Formula	Symmetry	Theory	Result
FeWN2	P63/mmc, #194	PBE	maximum local magnetic moment 3.00 μB; μ_0M_s 0.00 T; magnitude of the spin polarization at the Fermi level 0.0 %; FM stabilisation energy against the most favourable competing order -53 meV per magnetic atom
Na3CrO4	I-42m	r2SCAN	cell volume per atom 15 Å³ per atom